When the neutral point defect V(Ti) in titanium silicon carbide (Ti3SiC2) (space group P63/mmc) (the lowest of the inequivalent Ti sites, reconstructed, with one Si atom moved from its own site to a site of Ti, removed Ti referred to the pure element) is calculated with RPBE on rescaled r2SCAN geometries (remark: not checked against measurements), the formation energy is 4.64 eV.